First-principles data

tetragonal Cu<sub>2</sub>ZnSnS<sub>4</sub> (copper zinc tin sulfide) (space group I-4, tetragonal), +1.6% (001) biaxial strain | HSE06 | calculated smallest direct gap 1.230 eV
tetragonal BaPbHf<sub>2</sub>O<sub>6</sub> (space group P4/mmm, tetragonal) | SCAN | calculated smallest direct gap 3.863 eV
monoclinic ZrI<sub>4</sub> (zirconium(IV) iodide) (space group P2/c, monoclinic) | PBE+D3(BJ) | calculated smallest direct gap 1.792 eV
monoclinic HfZrSiGeO<sub>8</sub> (space group Cm, monoclinic) | HSE06+D3(BJ) | calculated smallest direct gap 5.458 eV
Al5PAs4 (space group I-4), -4.5% biaxial strain in the (001) plane | HSE06@PBE | calculated smallest direct gap 2.025 eV
GaVC2 (space group P3m1), ε = -2.25% along [0001], all other strain components zero | PBE | calculated smallest direct gap 1.157 eV
rhombohedral CdZnSn<sub>2</sub>O<sub>6</sub> (space group R3, rhombohedral), -0.5% (0001) biaxial strain | PBE | calculated smallest direct gap 1.428 eV
trigonal Cd<sub>2</sub>HgS<sub>2</sub>Se (space group P3m1, trigonal) | revPBE | calculated smallest direct gap 0.262 eV
orthorhombic CdSeO<sub>4</sub> (cadmium selenate) (space group Cmcm, orthorhombic) | PBE+U | calculated smallest direct gap 1.630 eV
tetragonal SnMgO<sub>2</sub> (space group P4mm, tetragonal) | r2SCAN | calculated smallest direct gap 2.386 eV
alpha-rhodium sesquioxide, biaxially strained by +1.6% in the (0001) plane, cell otherwise fixed | r2SCAN | calculated smallest direct gap 1.125 eV; vs measured: unstrained Rh2O3 (III, Pbca): band gap 1.2 eV
tetragonal Sr<sub>3</sub>HfTi<sub>2</sub>O<sub>9</sub> (space group P4/mmm, tetragonal), P = 4 GPa | r2SCAN0 | calculated smallest direct gap 4.645 eV
tetragonal InGa<sub>2</sub>As<sub>3</sub> (space group I-4m2, tetragonal), -1.2% (001) biaxial strain | PBEsol (remark: doubtful: the gap is so narrow that the bands may be crossed or inverted) | calculated smallest direct gap 0.024 eV
SnPtS<sub>4</sub>, sheet, biaxially strained in plane by +1% | PBEsol | calculated smallest direct gap 1.687 eV
TeCrO6 (space group Pm), lattice fixed to that of WCrO6 | r2SCAN+rVV10 | calculated smallest direct gap 1.424 eV
triclinic Hg<sub>2</sub>B<sub>2</sub>O<sub>5</sub> (space group P-1, triclinic), cell parameters taken from Cd<sub>2</sub>B<sub>2</sub>O<sub>5</sub> | PBE | calculated smallest direct gap 2.229 eV
monoclinic MgCd<sub>3</sub>Zn<sub>2</sub>O<sub>6</sub> (space group Cm, monoclinic), biaxially strained by +1.6% in the (001) plane, cell otherwise fixed | PBEsol+U | calculated smallest direct gap 0.409 eV
trigonal Cd<sub>3</sub>SeTe<sub>2</sub> (space group P3m1, trigonal), P = 3 GPa | HSE06@PBE | calculated smallest direct gap 1.160 eV
orthorhombic W<sub>3</sub>MoO<sub>12</sub> (space group Pmm2, orthorhombic), biaxially strained by +1.6% in the (001) plane, cell otherwise fixed | HSE06 | calculated smallest direct gap 1.397 eV
sinoite (disilicon dinitride oxide), -1.2% (001) biaxial strain | HSE06@PBE | calculated smallest direct gap 6.700 eV
hexagonal InScO<sub>3</sub> (space group P6<sub>3</sub>/mmc, hexagonal), -1% (0001) biaxial strain | r2SCAN | calculated smallest direct gap 3.135 eV
SnSiO4 (space group I-4), +0.5% biaxial strain in the (110) plane | HSE06@PBE | calculated smallest direct gap 5.337 eV
tetragonal YSc<sub>2</sub>InN<sub>4</sub> (space group P4mm, tetragonal), P = 7.5 GPa | HSE06 | calculated smallest direct gap 1.402 eV
tetragonal Pb<sub>2</sub>TiSnO<sub>6</sub> (space group I4mm, tetragonal), P = 6 GPa | PBE0 | calculated smallest direct gap 4.509 eV